Computed values

Compound & System & Method & Remark & k$_L$ (T = 300 K, boundary scattering length 20 nm) [W m-1 K-1] & k$_L$ (T = 300 K, boundary scattering length 100 nm) [W m-1 K-1] & k$_L$ (T = 300 K, boundary scattering length 1000 nm) [W m-1 K-1] \\
\hline
zincblende SiC & Zn substitutional on Si (ZnSi), charge state -2, free-carrier scattering neglected, defect concentration 1 × 10²⁰ cm⁻³ & PBEsol (partly with r²SCAN force constants) + T-matrix and Boltzmann transport & the same calculation in r2SCAN missed its lab check on dopants that give free carriers; the defect's scattering is probably a little low; may not be converged in the phonon mesh & 29.5 & 64.6 & 109 \\